{"formula": "I7STa3", "sg": "P3m1", "xc": "r²SCAN+rVV10", "Vzz(Ta) [×10²¹ V/m²]": -21.8, "η of the EFG at Ta": 0.03, "Ta quadrupolar coupling constant CQ (absolute value) [MHz]": 1674, "frequency of the uppermost Ta NQR line [MHz]": 359, "Vzz(S) [×10²¹ V/m²]": -1.77, "η of the EFG at S": 0.00}
{"formula": "Cu4GaPd5", "sg": "P4/mmm", "xc": "r2SCAN", "Vzz(Ga) [×10²¹ V/m²]": -0.75, "η of the EFG at Ga": 0.00, "Ga quadrupolar coupling constant CQ (absolute value) [MHz]": 3.08, "frequency of the uppermost Ga NQR line [MHz]": 1.54}
{"formula": "H2O4SiYb", "sg": "P2_1/c", "xc": "r²SCAN+rVV10", "Vzz(Si) [×10²¹ V/m²]": 3.01, "η of the EFG at Si": 0.98}
{"formula": "EuMgPd", "sg": "Pnma", "xc": "r2SCAN", "Vzz(Eu) [×10²¹ V/m²]": 6.78, "η of the EFG at Eu": 0.22, "Eu quadrupolar coupling constant CQ (absolute value) [MHz]": 148, "frequency of the uppermost Eu NQR line [MHz]": 44.0, "Vzz(Mg) [×10²¹ V/m²]": -0.20, "η of the EFG at Mg": 0.40}
{"formula": "CrSiTe4", "sg": "C2/m", "xc": "r²SCAN+rVV10", "Vzz(Cr) [×10²¹ V/m²]": -1.97, "η of the EFG at Cr": 0.76, "Cr quadrupolar coupling constant CQ (absolute value) [MHz]": 7.16, "frequency of the uppermost Cr NQR line [MHz]": 3.91, "Vzz(Si) [×10²¹ V/m²]": -0.75, "η of the EFG at Si": 0.75}
{"formula": "AgAu2Y2", "sg": "P4/mbm", "xc": "r2SCAN", "Vzz(Y) [×10²¹ V/m²]": 4.94, "η of the EFG at Y": 0.74, "Vzz(Ag) [×10²¹ V/m²]": 12.0, "η of the EFG at Ag": 0.00}
{"formula": "K4Np3Se8Tl", "sg": "R-3m", "xc": "r²SCAN+rVV10", "Vzz(Tl) [×10²¹ V/m²]": 2.70, "η of the EFG at Tl": 0.00}
{"formula": "Cl6GaK2Np", "sg": "R3", "xc": "r²SCAN+U", "Vzz(Ga) [×10²¹ V/m²]": 0.47, "η of the EFG at Ga": 0.00, "Ga quadrupolar coupling constant CQ (absolute value) [MHz]": 1.94, "frequency of the uppermost Ga NQR line [MHz]": 0.971}
{"formula": "EuSrTe2", "sg": "R-3m", "xc": "r²SCAN+rVV10", "Vzz(Sr) [×10²¹ V/m²]": -0.19, "η of the EFG at Sr": 0.00, "Sr quadrupolar coupling constant CQ (absolute value) [MHz]": 1.43, "frequency of the uppermost Sr NQR line [MHz]": 0.238, "Vzz(Eu) [×10²¹ V/m²]": 0.30, "η of the EFG at Eu": 0.00}
{"formula": "BiLa6P2S3", "sg": "C2/m", "xc": "r²SCAN+rVV10", "Vzz(Bi) [×10²¹ V/m²]": -4.12, "η of the EFG at Bi": 0.34, "Bi quadrupolar coupling constant CQ (absolute value) [MHz]": 42.1, "frequency of the uppermost Bi NQR line [MHz]": 6.95, "Vzz(P) [×10²¹ V/m²]": 0.53, "η of the EFG at P": 0.07}
{"formula": "CuF6Fe", "sg": "R-3", "xc": "r²SCAN+U", "Vzz(F) [×10²¹ V/m²]": 16.6, "η of the EFG at F": 0.20}
{"formula": "Au2MgSr", "sg": "R-3m", "xc": "r2SCAN", "Vzz(Sr) [×10²¹ V/m²]": -4.26, "η of the EFG at Sr": 0.00, "Sr quadrupolar coupling constant CQ (absolute value) [MHz]": 31.4, "frequency of the uppermost Sr NQR line [MHz]": 5.24, "Vzz(Mg) [×10²¹ V/m²]": 2.46, "η of the EFG at Mg": 0.00}
{"formula": "YZrGa4", "sg": "Immm", "xc": "r2SCAN", "Vzz(Ga) [×10²¹ V/m²]": 0.76, "η of the EFG at Ga": 0.57, "Ga quadrupolar coupling constant CQ (absolute value) [MHz]": 3.16, "frequency of the uppermost Ga NQR line [MHz]": 1.66}
{"formula": "FeLuO6Po", "sg": "P-31c", "xc": "r²SCAN+U", "Vzz(Po) [×10²¹ V/m²]": 7.10, "η of the EFG at Po": 0.00, "Vzz(O) [×10²¹ V/m²]": 10.7, "η of the EFG at O": 0.64, "O quadrupolar coupling constant CQ (absolute value) [MHz]": 6.65, "frequency of the uppermost O NQR line [MHz]": 1.87}
{"formula": "MgRh2Zn2", "sg": "P4/mbm", "xc": "r2SCAN", "Vzz(Zn) [×10²¹ V/m²]": -1.44, "η of the EFG at Zn": 0.67, "Zn quadrupolar coupling constant CQ (absolute value) [MHz]": 4.25, "frequency of the uppermost Zn NQR line [MHz]": 1.19}
{"formula": "brannerite-type ZnV2O6", "sg": "C2/m", "xc": "r2SCAN", "Vzz(Zn) [×10²¹ V/m²]": -8.19, "η of the EFG at Zn": 0.49, "Zn quadrupolar coupling constant CQ (absolute value) [MHz]": 24.2, "frequency of the uppermost Zn NQR line [MHz]": 6.94, "Vzz(V) [×10²¹ V/m²]": 5.20, "η of the EFG at V": 0.43}